DFT results

(0001) face of hexagonal-phase La$_{2}$O$_{3}$ after hydroxylation, with OH at an areal density of 10.0 nm⁻², surface O atom (bonded to 3 La, and to Al of the adsorbate; 0.8 Å below the adsorbate-free surface's top heavy atom) beside the adsorbed product of the step O-AlMe2* + H2O → O-AlMe(OH)* + CH4 (earlier: AlMe3 monomer binds at O-H and loses Me as CH4), surface coverage 0.83 nm⁻² by HSE06 ΔSCF on r2SCAN+rVV10 geometries (remark: its lab check passed, but had no case like this; one of several forms of this termination; the surface is metastable, as it has a lower form; the substrate's O line converged slowly; the product may have lower forms; a little less sure, as it converged slowly) → core-level O 1s binding-energy shift (relative to the substrate's own line) 0.82 eV
amorphous HfO2 on amorphous In3GaZn2O8, added O atom (bonded to 1 O at 1.47 Å, 2 Zn at 2.06 to 2.13 Å and 1 Hf at 2.17 Å; 0.4 Å into the amorphous In3GaZn2O8 from the interface) at interstitial O (charge 0; 0.4 Å into the amorphous In3GaZn2O8 from the interface) in a stack by r2SCAN ΔSCF on HSE06 geometries (remark: atoms' shifts narrowly missed their lab check; one small model of the interface) → core-level O 1s binding-energy shift (relative to the mean line inside the amorphous In3GaZn2O8 without the defect) 1.83 eV
a-HfO$_{2}$ between two Ti$_{3}$AlC(001) contacts, O atom (bonded to 1 Ti at 2.01 Å and 2 Hf at 2.02 to 2.16 Å; 2.8 Å from the defect's centre; 2.2 Å into the amorphous HfO2 from the electrode's outer plane) at C on O's site (0.4 Å outside the electrode's outer plane) in a stack by PBEsol ΔSCF on r2SCAN geometries (remark: atoms' shifts narrowly missed their lab check; one small model of the interface; includes a wider rearrangement of the stack; atoms move off their sites; the stack's own moments are left out) → core-level O 1s binding-energy shift (relative to the same atom without the defect) -0.39 eV, initial-state part of the O 1s shift (relative to the same atom without the defect) -0.33 eV, final-state (screening) part of the O 1s shift (relative to the same atom without the defect) -0.06 eV
amorphous In-Ga-Zn oxide (In:Ga:Zn = 4:2:3), O atom (neighbours In at 2.09 Å (which has 6 O), In at 2.10 Å (5 O), In at 2.22 Å (5 O); 2.62 Å from the defect) at an O vacancy holding one H (charge -1; as H on metal; the missing O was bonded to 3 In and 1 Zn; nearest metals In at 2.0 Å, In at 2.0 Å, Zn at 2.3 Å, In at 2.7 Å and Zn at 3.2 Å) by HSE06 ΔSCF on r2SCAN geometries (remark: not checked against measurements; a learned potential made the glass; it may ionize in a larger cell; metals trap two of the electrons, and in HSE06 such forms are almost never as stable as charge +1; without the cell's charged background, about 0.2 eV higher per unit of positive charge) → core-level O 1s binding-energy shift (relative to its element's mean in the defect-free film) -1.30 eV
monoclinic HfO$_{2}$(010) sandwiched between W(110) electrodes with 5.6 additional O atoms/nm², O atom (bonded to 1 W at 1.96 Å and 2 Hf at 2.04 to 2.36 Å; 2.4 Å from the defect's centre; 2.2 Å into the monoclinic HfO2(010) from the electrode's outer plane) at interstitial O (1.3 Å outside the electrode's outer plane) in a stack by PBEsol ΔSCF on r2SCAN geometries (remark: atoms' shifts narrowly missed their lab check; one small model of the interface; the shift's zero is unsure by a few tenths of an eV) → core-level O 1s binding-energy shift (relative to the mean line 3 to 5.5 Å from the metal in the monoclinic HfO2(010) without the defect) -0.88 eV, initial-state part of the O 1s shift (relative to the mean line 3 to 5.5 Å from the metal in the monoclinic HfO2(010) without the defect) -0.30 eV, final-state (screening) part of the O 1s shift (relative to the mean line 3 to 5.5 Å from the metal in the monoclinic HfO2(010) without the defect) -0.58 eV
4H-SiC, nearest-neighbor O$_{C}$–N$_{C}$ pair, 4H polytype, charge -1, on the C site with 4 Si at 1.89 Å and the C site with 4 Si at 1.88 to 1.90 Å, atom: O with 2 Si at 1.64 to 1.66 Å, part of the defect by r2SCAN ΔSCF (remark: such values missed their lab check) → core-level O 1s binding-energy shift (relative to O on C's site at charge +2) -3.74 eV, initial-state part of the O 1s shift (relative to O on C's site at charge +2) -4.29 eV, final-state (screening) part of the O 1s shift (relative to O on C's site at charge +2) 0.55 eV
nitrided SiO$_{2}$ on Si$_{0.75}$Ge$_{0.25}$(110) coherently strained to Si, O atom (bonded to 2 Si at 1.61 to 1.64 Å with an angle of 159°; 3.1 Å from the defect's centre; 0.7 Å into the amorphous SiO2 from the interface) at a Si dangling bond (backed by two Si and one Ge) (charge 0; spin moment 1 μB; 0.7 Å into the Si0.75Ge0.25 from the interface) in a stack by HSE06 ΔSCF (remark: atoms' shifts narrowly missed their lab check; one small model of the interface; the mean of any spin-split line) → core-level O 1s binding-energy shift (relative to the mean line inside the amorphous SiO2 without the defect) -0.91 eV
HfO$_{2}$ (amorphous) on MoS$_{2}$ (monolayer), O atom (bonded to 4 Hf at 2.06 to 2.44 Å; 4.2 Å from the defect's centre; 4.0 Å into the amorphous HfO2 from the other interface) at an O vacancy (charge +2; 6.1 Å into the amorphous HfO2 from the interface) in a stack by HSE06 ΔSCF on HSE06+D3(BJ) geometries (remark: atoms' shifts narrowly missed their lab check; one small model of the interface; includes a wider rearrangement of the stack) → core-level O 1s binding-energy shift (relative to the mean line inside the amorphous HfO2 without the defect) 0.67 eV